* amorphous SiO2 with 4.1 OH/nm², band of the rock of CH3 bonded to C (mixed with the rock of CH3 bonded to N; one mode per cell) at the reacting site after the step (O)2Hf(NEtMe)2* + H2O → (O)2Hf(NEtMe)(OH)* + HNEtMe (earlier: Hf(NEtMe)4 binds at O-H and loses NEtMe as HNEtMe, then the grafted group loses NEtMe as HNEtMe to another O-H), in-plane cell area of 1.5 nm²: r2SCAN+rVV10 (remark: one small patch, and a learned potential made the glass; the product may have lower forms) share of the assigned vibration in the band 34 %